compound	symmetry	case	theory	computed E$_{gap}$ [eV]
Ba$_{2}$TiPdO$_{6}$	Fm$\bar{3}$m, cubic	in the Ba$_{2}$ZrPdO$_{6}$ lattice	PBEsol	0.41
ordered Mg$_{0.2}$Cd$_{0.8}$Se	R3m, rhombohedral	-	SCAN+rVV10	1.15